Computed values

formula	space group	case	theory	remark	result
Rh(211) slab	Fm-3m	topmost Rh site, optimized 1×1 slab, 15.5 Å thick, cut between layers with spacing d = 0.78 Å	r²SCAN	r2SCAN probably overstates the clean faces' magnetism	atomic displacement along the outward surface normal from the bulk-truncated position -0.14 Å; in-plane shift Δr_∥ from the bulk lattice site 0.06 Å; q_Bader -0.06 e; minimum Rh-Rh distance 2.588 Å
adsorbate-free Mo (110) facet	-	O atom (in C11H10Co2O5; bonded to C, and to 3 Mo of the surface) of the adsorbed product of the step CCTBA → CO* + C11H10Co2O5* (CCTBA dissociates at its Co-C bond), surface concentration Γ = 0.89 nm⁻²	r2SCAN+rVV10	the product may have lower forms	bonded O–C distance 1.34 Å; shortest O–Mo bond length to the surface 2.28 Å; maximum O–Mo bond distance to the substrate 2.35 Å; vertical offset Δz from the highest non-H atom of the pre-adsorption surface 1.6 Å
θ-Al2O3	C2/m	Ga-Mg pair (Ga(Al)–Mg(Al)), charge 0, spin 1/2, on the Al site with 4 O at a mean 1.77 Å and the Al site with 6 O at a mean 1.93 Å, about C1 symmetry, nucleus: O with 2 Al at 1.72 to 1.73 Å and 1 Mg at 1.96 Å, 2.87 Å from the atom with the most spin	HSE	HSE06, which gave the structure, may spread the hole too far	isotropic hyperfine parameter a for ¹⁷O -5.00 MHz; ¹⁷O dipolar hyperfine coupling T (A∥ = a_iso + 2T) -5.82 MHz; quadrupolar coupling constant χ of oxygen-17 3.00 MHz; nuclear quadrupole coupling asymmetry η 0.30; N↑ − N↓ in the atom's Voronoi cell 0.032 electrons; net s-electron spin within the atom's projector augmented-wave sphere 0.001 electrons
CO2 adsorbed on Si(111), with one Cl on each top Si atom	-	coverage 0.87 per nm², intact	r2SCAN+rVV10	-	net Bader charge of the adsorbate -0.01 e; adsorption-induced vacuum level shift 0.01 eV
SiH4 on Si-terminated tetragonal MoSi2(112) in the presence of preadsorbed fluorine (9.7 × 10¹⁴ atoms/cm²)	-	1.24 nm² surface supercell	rev-vdW-DF2	this method missed its lab check on clean surfaces; the surface itself rearranges; may include a further rebuilding of the surface	adsorbate binding energy (negative = attractive) -0.32 eV; E_ads − E_ads(clean surface), positive if weaker -0.09 eV
3C-GaP	-	substitutional As on the Ga site (As(Ga)), spin-polarized, total moment 1 μB at charge state +1 and 0 μB at charge state 0	r2SCAN + one-dimensional multiphonon theory with HSE06 coupling	from an extrapolated curve; other routes probably dominate; such values missed their lab check badly, and real capture can be far faster	direct non-radiative multiphonon capture cross-section for electrons at 300 K, defect initially in charge state +1 2e-23 cm²
fluorinated m-HfO2(-111) with 18.3 F/nm²	-	reaction Hf* + 4 F* + 3 iPrOH(g) → Hf vacancy + HfF(OiPr)3(g) + 3 HF(g) at a top Hf atom (originally bonded to 6 F; already out on the surface, 6.3 Å from its lattice site), reconstructed surface, 1.31 nm² cell	RPBE//r2SCAN+rVV10	r2SCAN+rVV10 missed its lab check on which materials etch; the surface has many rebuilt forms, and lower ones may exist; the surface is metastable, as it has a lower form	overall reaction energy per removed atom 2.46 eV
Si_Ni substitution at the metastable configuration of the coincidence-site-lattice interface between NiAl(110) and N-terminated wurtzite AlN(000-1)	-	substituting on the most open Ni site, one solute atom per 0.93 nm², matched at 8:11 surface cells, rotated by 12.4°, AlN strained by 3.7% and -2.7%	r²SCAN	not checked against measurements; an idealized interface, with no sites tried inside the AlN; the clean interface may be only metastable	segregation energy from substitutional solution in the NiAl bulk (negative when the solute is bound) -2.69 eV
Co substituting for Mo at the coincidence interface of tetragonal MoSi2(110) with Ti-terminated TiN(111)	-	one solute atom per 0.71 nm², matched at 4:9 surface cells, rotated by 0.1°, TiN strained by 0.9% and 0.6%	r²SCAN	this method missed its lab check; an idealized interface, with no sites tried inside the TiN; the conductor would break within itself first	Δ(2γ_int) per solute atom in the Rice-Wang model, solute on the TiN fracture surface (negative = embrittling) 2.16 eV; segregation-induced change in W_sep per unit area (solute staying on the TiN fracture surface) 0.49 J/m²
a-In–Ga–Zn–O with cation ratio In:Ga:Zn = 3:2:1	-	O atom (bonded to 2 Ga and 1 Zn; to 2 Ga and 2 Zn without the defect; 3.66 Å from the defect) at interstitial H (charge -1; as a hydroxyl; nearest metals Ga at 2.4 Å, In at 2.8 Å, Zn at 2.9 Å, Zn at 3.0 Å and Ga at 3.6 Å)	r²SCAN	such values missed their lab check; a learned potential made the glass; it may ionize in a larger cell; metals trap two of the electrons, and in HSE06 such forms are almost never as stable as charge +1; includes a lasting rearrangement of the glass; the sign means little, as η is near 1	electric quadrupole coupling constant C_Q of the O-17 nucleus -3.69 MHz; asymmetry parameter of the nuclear quadrupole interaction 0.97
uncovered hexagonal La2O3(0001)	-	band of the rock of CH3 bonded to Si (mixed with the antisymmetric Si-C stretch of CH3 bonded to Si; the lower in wavenumber of 2 such; 2 modes per cell) at the reacting site after the step SiMe3(NMe2) → SiMe3* + NMe2*, 1.2 nm² supercell	r2SCAN+rVV10	such values missed their lab check in r2SCAN+rVV10; the product may have lower forms	intensity-weighted ⟨ν̃_harm⟩ 751 cm-1; harmonic wavenumber ν̃ of the deuterated analogue (D instead of H) 619 cm-1
dried amorphous SiO2, with strained, exposed Si and 1.4 free OH per nm²	-	Si atom (bonded to 3 O and C) of intact adsorbed SiPh(OMe)3, coverage 0.69 per nm²	HSE06 ΔSCF on r2SCAN+rVV10 geometries	not checked against measurements; one small patch, and a learned potential made the glass; the surface is metastable, as it has a lower form; at best metastable, as a reacted form is lower	ΔBE(Si 2p3/2) referenced to Si with 3 O neighbors and one C neighbor in gaseous SiPh(OMe)3 1.49 eV
amorphous-phase La2Si2O7	-	one N2 molecule, bottleneck of one cell, d(center–nearest atom) = 1.9 Å in the unperturbed host, guest–host d_min = 2.39 Å for N···O	rev-vdW-DF2 on r2SCAN+rVV10 geometries	not checked against measurements; a learned potential made the glass; bonds of the glass change; what the saddle joins is unconfirmed; a lower path may be missing; the top is approximate, as no saddle converged	bottleneck energy of the easiest permeation path through the glass, relative to the permeant in vacuum 2.22 eV; activation energy for diffusion, from the most stable site to the top of the easiest path through the glass 1.90 eV
wurtzite ZnO	P63mc	interstitial Ni (Ni(i)), q = +2, S = 2/2, without phonon–carrier scattering, n_def = 1×10²⁰ cm⁻³	PBEsol (partly with r2SCAN force constants) + T-matrix and Boltzmann transport	the same calculation in r2SCAN missed its lab check on dopants that give free carriers; the defect's scattering is probably a little low; leaves out scattering by the defect's spin or reorientation	mode-averaged phonon-defect scattering rate at 1.5 THz with only the interatomic force constants (IFCs) perturbed 3.7 ns⁻¹; mode-averaged phonon-defect scattering rate at 2 THz with only the interatomic force constants (IFCs) perturbed 44 ns⁻¹; mode-averaged phonon-defect scattering rate at 3 THz with only the interatomic force constants (IFCs) perturbed 82 ns⁻¹; mode-averaged phonon-defect scattering rate at 4 THz with only the interatomic force constants (IFCs) perturbed 94 ns⁻¹
amorphous In-Ga-Zn oxide (In:Ga:Zn = 5:1:6)	-	O atom (bonded to 1 In and 3 Zn; 2.86 Å from the defect) at an O vacancy with one H 2.4 Å away (charge -1; as H on metal; the missing O was bonded to 1 In and 2 Zn; the metals nearest to the vacant site are Zn at 1.5 Å, Zn at 1.6 Å, In at 2.4 Å, Zn at 2.8 Å and Zn at 2.9 Å)	r²SCAN	not checked against measurements; a learned potential made the glass; it may ionize in a larger cell; metals trap two of the electrons, and in HSE06 such forms are almost never as stable as charge +1; without the cell's charged background, about 0.2 eV higher per unit of positive charge; with the core hole its sign may differ	initial-state oxygen 1s core-electron binding energy minus its mean value in the film without defects -0.14 eV; O 1s binding energy shift without final-state effects, relative to the same atom in the absence of the defect -0.07 eV
InAlP2	P-4m2	Sc on Al's site, in the growth that favours it most, with chemical potentials relative to the elements of -3.39 eV for Sc and -1.49 eV for Al	r2SCAN with HSE06 band edges	the defect may not keep this charge in a larger cell; not checked against measurements	formation energy at the VBM for charge state -2 6.58 eV
gas-phase HF activation by RhCl3 through oxidative addition to yield RhHCl3F	-	-	ωB97X-D3(BJ)	a ground state's spin is unsure	Δ‡S at 298 K and 1 bar (triplet path, vs. separated reactants) -123.4 J/(mol K); ΔE_ZPE (triplet TS minus separated reactants) -4.2 kJ/mol
monoclinic ZrO2	P21/c	substitutional Mn on the Zr site (Mn(Zr)), charge -2, spin 5/2, about C1 symmetry, nucleus: Zr with 7 O at 1.97 to 2.33 Å, 3.85 Å from the atom with the most spin	PBEsol on HSE06 geometries	hardly checked against measurements for such a metal; the isotropic part is numerically unsure by about 3 MHz; the isotropic part lacks core polarization	isotropic component of the ⁹¹Zr hyperfine tensor -1.48 MHz
gas-phase ion-pair formation e⁻ + W(OMe)3 → W(OMe)2⁺ + OCH3⁻ + e⁻	-	-	CCSD(T)//ωB97X-D3(BJ)	not checked against measurements	thermodynamic threshold (T = 0 K) 8.62 eV
pristine p(2×2)-reconstructed Si0.5Ge0.5(100) slab with tilted dimers after Cl adsorption at 8.2 per nm²	-	reaction 1/2 Cl2(g) → Cl(surface), surface unit cell of 1.23 nm²	r2SCAN+rVV10	this method missed its lab check on metals; a rebuilt layer, which a real surface needn't reach; one random arrangement of the alloy	mean differential reaction energy over the range from zero to this coverage -2.33 eV; incremental reaction energy, averaged from 6.5 per nm² up to this coverage -1.56 eV
gas-phase dissociative ionization e⁻ + BH(NMe2)2 → BH(NMe2) + NMe2⁺ (rearranged) + 2 e⁻	-	-	ωB97M-V//ωB97X-D3(BJ)	not checked against measurements	thermodynamic threshold (T = 0 K) 10.61 eV
5-coordinated surface site of ScF3 (100)	-	ligand transfer F* + SiCl(CH3)3 → Cl* + SiF(CH3)3, which hands Cl to a top Sc atom (originally bonded to 5 F), surface unit cell of 1.62 nm²	HSE06-D3(BJ)//r2SCAN+rVV10	r2SCAN+rVV10 missed its lab check on barriers	intrinsic barrier from the adsorbed state 0.81 eV; TS energy relative to separated reactants -0.27 eV; backward barrier from the adsorbed product state 0.92 eV
a-In–Ga–Zn–O with cation ratio In:Ga:Zn = 3:1:2	-	In atom (bonded to 6 O; 3.53 Å from the defect) at an O vacancy with one H 2.8 Å away (charge -1; as H on metal; the missing O was bonded to 1 In, 1 Ga and 2 Zn; the metals nearest to the vacant site are Ga at 1.5 Å, In at 1.8 Å, Zn at 2.7 Å, Zn at 2.9 Å and Zn at 3.0 Å)	r²SCAN	such values missed their lab check, which had only other elements; a learned potential made the glass; it may ionize in a larger cell; metals trap two of the electrons, and in HSE06 such forms are almost never as stable as charge +1	C_Q(¹¹⁵In) -181 MHz; asymmetry parameter of the nuclear quadrupole interaction 0.67
TaC	Fm-3m	substitutional Pd on the C site (Pd(C))	optB86b-vdW on r2SCAN geometries	not checked against measurements	solution energy of Pd relative to bulk Pd and diamond 3.91 eV